DFT results

Calculations on an O atom (bonded to 1 In, 1 Ga and 1 Zn; 3.04 Å from the defect) at an O vacancy holding two H (charge 0; as two H on metals; the missing O was bonded to 1 In, 1 Ga and 1 Zn; nearest metals Ga at 1.9 Å, Zn at 2.3 Å, In at 2.5 Å, Ga at 2.8 Å and Ga at 3.1 Å) in InGaZnO4 with an amorphous structure with r²SCAN (remark: not checked against measurements; a learned potential made the glass; includes a lasting rearrangement of the glass; with the core hole its sign may differ) yield an initial-state O 1s core-level binding energy shift relative to the O average in the defect-free film of -0.18 eV and an initial-state ΔBE(O 1s) vs. the same atom without the defect of -0.17 eV.
With r²SCAN, we obtain for an O atom (bonded to 3 In and 1 Ga; 3.56 Å from the defect) at interstitial H (charge -1; as a hydroxyl; nearest metals In at 2.7 Å, In at 2.7 Å, In at 3.0 Å, In at 3.3 Å and In at 3.5 Å) in amorphous In-Ga-Zn oxide (In:Ga:Zn = 3:1:1) (remark: not checked against measurements; a learned potential made the glass; it may ionize in a larger cell; metals trap two of the electrons, and in HSE06 such forms are almost never as stable as charge +1; without the cell's charged background, about 0.2 eV higher per unit of positive charge; with the core hole its sign may differ) an initial-state O 1s core-level binding energy shift relative to the O average in the defect-free film of 0.45 eV and an initial-state ΔBE(O 1s) vs. the same atom without the defect of 0.15 eV.